* TiO<sub>2</sub> (anatase, 16 f.u.) with In on 1 of the Ti sites and 1 H in interstitial positions, lowest-energy arrangement found, stress-free relaxation, space group Pm, anatase axes a ≤ b, mechanically clamped single domain at 0 K: GGA-PBEsol (remark: the same calculation in r2SCAN+rVV10 missed its lab check; the cell is polar, so this may be a frozen ferroelectric's response) permittivity between fields of ±1 MV/cm (along a) 77.6, polarization induced by 1 MV/cm (along a, in the stiffer sense) 5.48 μC/cm², energy density stored at 1 MV/cm (along a, in the stiffer sense) 2.57 J/cm³, polarization induced by 1 MV/cm (along a, in the softer sense) 8.09 μC/cm², energy density stored at 1 MV/cm (along a, in the softer sense) 2.97 J/cm³
* perovskite-type CaTiO<sub>3</sub> co-doped on the Ti sublattice with 1 Zn and 2 Nb per 8 formula units, most favorable arrangement found, cell and ions relaxed, space group P1, pseudo-cubic axes with a ≤ b ≤ c, monodomain fixed-strain response at 0 K: r2SCAN+rVV10 with PBEsol's Born charges and ε∞ (remark: this method missed its lab check; the cell is polar, so this may be a frozen ferroelectric's response; r2SCAN+rVV10 overestimates undoped CaTiO3's permittivity) permittivity between fields of ±1 MV/cm (along b) 149, polarization induced by 1 MV/cm (along b, in the stiffer sense) 11.40 μC/cm², energy density stored at 1 MV/cm (along b, in the stiffer sense) 4.52 J/cm³, polarization induced by 1 MV/cm (along b, in the softer sense) 14.73 μC/cm², energy density stored at 1 MV/cm (along b, in the softer sense) 4.48 J/cm³
* rutile-structured TiO<sub>2</sub> with Ti-site co-substitution of 2 Zn and 4 Ta per 12-f.u. supercell, lowest arrangement found, stress-free, space group Cmmm, the ideal rutile cell's axes a ≤ b, single domain at 0 K and fixed strain: r2SCAN+rVV10 with PBEsol's Born charges and ε∞ (remark: this method missed its lab check; undoped rutile TiO2 comes out much too soft) permittivity between fields of ±1 MV/cm (along b) 116, polarization induced by 1 MV/cm (along b) 10.20 μC/cm², energy density stored at 1 MV/cm (along b) 4.76 J/cm³
* Pb-substituted Ruddlesden-Popper Sr<sub>5</sub>Ti<sub>4</sub>O<sub>13</sub> (2 Pb on Sr sites per 2 f.u.), most stable configuration found, fully relaxed (zero stress), space group P-1, RP cell axes ordered a ≤ b, single domain, clamped, 0 K: LDA (remark: the same calculation in r2SCAN+rVV10 missed its lab check) permittivity between fields of ±1 MV/cm (along a) 151, polarization induced by 1 MV/cm (along a) 13.26 μC/cm², energy density stored at 1 MV/cm (along a) 5.47 J/cm³